Calculated properties

mBEEF gives LaYCuZn [F-43m] a formation energy per atom of -0.28 eV/atom. GGA-PBEsol predicts that monoclinic Nb$_{2}$SrSe$_{6}$ [C2/m] has a formation energy per atom of -0.82 eV/atom. optB86b-vdW gives monoclinic ordered GaP$_{0.5}$Sb$_{0.5}$ [C2/m] a formation energy per atom of -0.03 eV/atom. r2SCAN+D3(BJ)-ATM predicts that orthorhombic AgBaAsO$_{4}$ [Cmcm] has a formation energy per atom of -1.78 eV/atom.